PBEsol predicts that Cd3HgSb4As4 [#160] (+4.5% (0001) biaxial strain, out-of-plane dimension fixed) has a computed energy band gap of 0.00 eV.
PET-OMat-S (machine-learned potential) gives Ti6CN5 [#164] an elastic tensor component C44 of 173.1 GPa, a Hill-averaged Poisson ratio of 0.248, a longitudinal sound velocity vl (polycrystalline) of 9.598 km s⁻¹, a transverse sound velocity vt of the polycrystalline aggregate of 5.558 km s⁻¹ and a ΘD (elastic) of 860.6 K.
HSE06 predicts that Cu7Ga [Fm-3m] has an incompressibility of 128 GPa.
r²SCAN-L gives TiPt3 [I4/mmm] a density of states within about 0.2 eV of the Fermi energy of 0.577 states/eV per atom and an average Fermi velocity of 3.429 10⁵ m/s.